Computed values

[r2SCAN+U+rVV10] K2NiI2Br2 in Fmmm: sizes of spin moments (with spin-orbit coupling, Ni) = 1.61 μB
[r²SCAN] pyrochlore Hg2Ta2O7: quadrupole coupling size (Ta) = 135 MHz, highest NQR line (Ta) = 28.8 MHz
[r2SCAN+U shifted to the HSE06 gap] SrCeVO4 in I4mm: direct absorption at 589 nm = 0.11 per μm, efficiency of an ideal solar cell 0.5 μm thick by direct absorption = 4.5 %
[HSE06] Sr2MnCrO6 in P4/mmm: theoretical band gap = 0.88 eV
[r²SCAN] Ba2RhPt in Amm2: field gradient Vzz (Rh) = -2.54 ×10²¹ V/m², field gradient's asymmetry (Rh) = 0.93, field gradient Vzz (Pt) = -16.7 ×10²¹ V/m², field gradient's asymmetry (Pt) = 0.27
[HSE06] MnAsF2 in P21/m: theoretical band gap = 1.22 eV
[r²SCAN] SnSb3(PO4)4 in Pm: distance to the next valence band of its spin = 0.27 eV
[r²SCAN] Hf3Au2Al4 in C2/m, 197Au Mössbauer spectrum: quadrupole splitting (Au) = 1.03 mm/s, field gradient Vzz (Au) = 9.72 ×10²¹ V/m², field gradient's asymmetry (Au) = 0.10